Calculated properties

Formula & Case & Functional & Remark & Energy of a hydroxyl with two nearby trapped electrons relative to the hydride in charge state -1 [eV] \\
\hline
a-In-Sc-O (In:Sc = 5:1) containing an H_i defect & mean over sites & DFT (r2SCAN) & a learned potential made the glass; not checked against measurements; some of its traps are shallow in r2SCAN, and may ionise in a larger cell & -0.32 \\